Calculated properties

When an isolated sheet of copper(II) metasilicate (space group Pmma, orthorhombic) (1 monolayer) is calculated with PBE+D3(BJ) (remark: not the ground state), the cleaving energy is 0.72 J/m^2. We ran PBE+rVV10L on Ge<sub>2</sub>BiSbTe<sub>2</sub>Se<sub>3</sub> (space group Cm, monoclinic) (remark: doubtful: it includes the strain energy of another functional's geometry) and found that its formation energy per atom is -0.18 eV atom⁻¹.